Calculated properties

When the band of the symmetric Si-H stretch of SiH2 bonded to two Si (one mode per cell) at the reacting site after the step SiH2(g) → SiH2* (at the two atoms of one dimer (bare Si and bare Si)) on (2×1) reconstruction of clean Si(001) (in-plane cell area of 2.4 nm²) is calculated with DFT (PBEsol) (remark: the product may have lower forms), the average length of the bonds undergoing the stretching vibration is 1.499 Å.

When the band of the O-H stretch of weakly hydrogen-bonded OH bonded to Si (one mode per cell) at the reacting site after the step O-H* + SiH2I2 → O-SiH2I* + HI on amorphous SiO2 with 4.1 OH per nm² (1.5 nm² cell) is calculated with DFT (PBEsol) (remark: one small patch, and a learned potential made the glass; the product may have lower forms), the average length of the bonds undergoing the stretching vibration is 0.986 Å.